{"compound": "orthorhombic ScB3N4", "space_group": "Imm2", "method": "rVV10", "density [g/cm³]": 2.851, "average nearest-neighbor distance ⟨dNN⟩ [Å]": 1.521, "unit-cell edge length a [Å]": 2.657, "lattice parameter b [Å]": 11.16, "cell length c [Å]": 5.242, "avg. NN distance at the Sc site (3 neighbors) [Å]": 1.883}
{"compound": "monoclinic ZrHf3N2", "space_group": "Cc", "method": "DFT (PBE)", "density [g/cm³]": 11.52, "average nearest-neighbor distance ⟨dNN⟩ [Å]": 2.240, "unit-cell edge length a [Å]": 6.547, "lattice parameter b [Å]": 10.75, "cell length c [Å]": 6.284, "conventional unit-cell parameter β [deg]": 121.4}
{"compound": "hexagonal GaP (gallium monophosphide)", "space_group": "P6_3/mmc", "lab value": "GaP (cubic -43m, F-43m): density 4130 kg/m³", "method": "rVV10", "density [g/cm³]": 3.307, "average nearest-neighbor distance ⟨dNN⟩ [Å]": 2.269, "unit-cell edge length a [Å]": 3.929, "cell length c [Å]": 7.562, "avg. NN distance at the Ga site (3 neighbors) [Å]": 2.269}
{"compound": "cubic Re2MoTi", "space_group": "Fm-3m", "system": "under biaxial strain of -2% in the (110) plane", "method": "DFT (PBE)", "density [g/cm³]": 14.40, "average nearest-neighbor distance ⟨dNN⟩ [Å]": 2.651, "minimum first-shell distance around Mo [Å]": 2.653, "maximum distance from Mo to its first-shell neighbors [Å]": 2.717, "ε⊥ (normal to the (110) plane) [%]": 1.650}
{"compound": "L21 SnNi2Ti", "lab value": "density 8.35 g/cm³ (AlCu2Mn type, powder, X-ray density), a = 6.09 Å (L2_1)", "method": "DFT (r2SCAN)", "density [g/cm³]": 8.431, "average nearest-neighbor distance ⟨dNN⟩ [Å]": 2.629, "unit-cell edge length a [Å]": 6.071, "avg. NN distance at the Sn site (8 neighbors) [Å]": 2.629}
{"compound": "hexagonal Al2PCl", "space_group": "P-6m2", "method": "rev-vdW-DF2", "density [g/cm³]": 1.891, "average nearest-neighbor distance ⟨dNN⟩ [Å]": 2.272, "unit-cell edge length a [Å]": 3.797, "cell length c [Å]": 16.94, "mean radius of the first coordination shell around the chlorine site [Å]": 2.121}
{"compound": "rhombohedral Zr2SrBaO6", "space_group": "R3m", "method": "DFT (LDA)", "density [g/cm³]": 5.954, "average nearest-neighbor distance ⟨dNN⟩ [Å]": 2.182, "unit-cell edge length a [Å]": 5.825, "cell length c [Å]": 14.34, "avg. NN distance at the Zr site (6 neighbors) [Å]": 2.065}
{"compound": "cubic NiFeW6", "space_group": "Pm-3", "method": "DFT (PBE)", "density [g/cm³]": 16.91, "average nearest-neighbor distance ⟨dNN⟩ [Å]": 2.531, "unit-cell edge length a [Å]": 4.927, "avg. NN distance at the W site (14 neighbors) [Å]": 2.863}